{"formula": "Ga3TeSeS", "case": "Al dopant on a Ga site (next to 1 Ga and 3 Se) in a sheet, 1 in 18", "xc": "HSE06", "remark": "doubtful", "ionization potential [eV]": 5.7}
{"formula": "Ca2MnBr6", "case": "two-dimensional (2D) nanosheet", "xc": "r2SCAN+rVV10", "ionization potential [eV]": 6.9}
{"formula": "Sn2Te5 (100)", "sg": "C2/m", "case": "11.7 Å film", "xc": "HISS", "ionization potential [eV]": 5.2}
{"formula": "CdInAsS (11-20)", "sg": "R3m", "case": "6.3 Å film", "xc": "HISS", "ionization potential [eV]": 6.0}
{"formula": "CdSnO2 (100)", "sg": "P21/m", "case": "11.9 Å film", "xc": "HSE06", "ionization potential [eV]": 4.7}
{"formula": "Cs2CaCdI6 (10-10)", "sg": "P-3m1", "case": "14.3 Å film", "xc": "LDA", "ionization potential [eV]": 5.7}
{"formula": "BaV2O6", "sg": "P21/c", "case": "(010) surface, 5.3 Å film", "xc": "PBEsol", "ionization potential [eV]": 6.4}
{"formula": "TaOsSb", "case": "film with its surfaces parallel to the (110) planes, about 13 Å thick (on the ordered crystal's own axes), with As for the outermost Sb", "xc": "MGGAC", "ionization potential [eV]": 4.2}
{"formula": "TeSe2", "case": "two-dimensional (2D) nanosheet", "xc": "HSE06", "ionization potential [eV]": 5.9}
{"formula": "Na5HCl4 (100)", "sg": "I4/mmm", "case": "7.8 Å film", "xc": "r2SCAN", "ionization potential [eV]": 5.4}
{"formula": "Na3BrI2", "sg": "Immm", "case": "(001) surface, 13.3 Å film", "xc": "PBEsol", "ionization potential [eV]": 5.8}
{"formula": "Bi3PS3 (010)", "sg": "P21/m", "case": "8.1 Å film", "xc": "HSE06", "ionization potential [eV]": 5.3}
{"formula": "La2NSeF", "sg": "C2/m", "case": "(110) surface, 3.8 Å film", "xc": "LDA", "remark": "doubtful: the cells may differ in a second way, such as a distortion that only some of them made, so their differences needn't come from the stated change", "ionization potential [eV]": 3.8}
{"formula": "SrTa2O6", "case": "film with its surfaces parallel to the (010) planes, about 8 Å thick (on the ordered crystal's own axes)", "xc": "r2SCAN", "ionization potential [eV]": 6.7}
{"formula": "NaLiTe (100)", "sg": "P4/nmm", "case": "13.4 Å film", "xc": "WC", "ionization potential [eV]": 4.6}
{"formula": "BaIrAlO6 (11-20)", "sg": "P312", "case": "10.1 Å film", "xc": "PBEsol", "ionization potential [eV]": 5.6}
{"formula": "Ti2Se3", "sg": "R-3c", "case": "(10-11) surface, 10.3 Å film", "xc": "r2SCAN+D3(BJ)-ATM", "ionization potential [eV]": 5.1}
{"formula": "SbSeCl", "sg": "P63mc", "case": "sheet, 2 layers", "xc": "HSE06+D3", "remark": "doubtful", "ionization potential [eV]": 7.1}
{"formula": "YSeF", "sg": "P63/mmc", "case": "(10-10) surface, 10.5 Å film", "xc": "vdW-DF-cx", "ionization potential [eV]": 6.2}
{"formula": "ScBiO4", "sg": "P2/c", "case": "(001) surface, 10.6 Å film", "xc": "HSE06", "ionization potential [eV]": 8.0}
{"formula": "LaTaO4 (001)", "sg": "I41/a", "case": "11.5 Å film", "xc": "vdW-DF2", "ionization potential [eV]": 7.1}
{"formula": "CdHg4S2Se3 (100)", "sg": "Imm2", "case": "8.5 Å film", "xc": "SOGGA", "ionization potential [eV]": 5.4}
{"formula": "PbCdSnS3 (11-20)", "sg": "P3m1", "case": "6.0 Å film", "xc": "r2SCAN+rVV10", "ionization potential [eV]": 4.9}
{"formula": "SrAuBiSe3", "sg": "P21/m", "case": "(010) surface, 12.2 Å film", "xc": "PBEsol", "ionization potential [eV]": 5.3}